We ran r2SCAN on Mg6Sn2N (Fm-3m) and found that its 5s-projected local density of states at the Fermi level per eV per tin atom is 0.009, its 5p-projected local density of states at the Fermi level per eV per tin atom is 1.01 and its 2p-projected local density of states at the Fermi level per eV per nitrogen atom is 0.17.
When Mg3Pd (Cmcm) is calculated with r2SCAN, the 4d-projected local density of states at the Fermi level per eV per palladium atom is 0.093.
When Sr₂CuAu₃As₄ (P-4m2) is calculated with r2SCAN, the 4d-projected local density of states at the Fermi level per eV per strontium atom is 0.16, the 3d-projected local density of states at the Fermi level per eV per copper atom is 0.18, the 5d-projected local density of states at the Fermi level per eV per gold atom is 0.16, the 4s-projected local density of states at the Fermi level per eV per arsenic atom is 0.029 and the 4p-projected local density of states at the Fermi level per eV per arsenic atom is 0.49.
We ran r2SCAN on Zn3Ga7 (C2/m) and found that its 3d-projected local density of states at the Fermi level per eV per zinc atom is 0.011, its 4s-projected local density of states at the Fermi level per eV per gallium atom is 0.12 and its 4p-projected local density of states at the Fermi level per eV per gallium atom is 0.25.